Formula	Space group	Theory	Real relative permittivity (n² − k²) at 633 nm	Imaginary part of the dielectric function at 633 nm
Ca₃NiAl₃Si₂	P6̄2m, hexagonal	r2SCAN	7.4	27
In₃GaBi	P2₁/m, monoclinic	r2SCAN+rVV10	-28	37
Nb₂CrSi₂	P4/mbm, tetragonal	r2SCAN	4.6	24
NiAs	P-6m2	r2SCAN	-8.5	14